Within ωB97M-V//ωB97X-D3(BJ), gaseous FCO (name: fluoroformyl radical) is found to have a fluorine 2p character of the attached electron's orbital in the greatly elongated anion of 55 %, a carbon 2s character of the attached electron's orbital in the greatly elongated anion of 17 %, a carbon 2p character of the attached electron's orbital in the greatly elongated anion of 13 %, an oxygen 2p character of the attached electron's orbital in the greatly elongated anion of 12 % and a root-mean-square radius of the extra electron's orbital in the much stretched anion of 1.5 Å.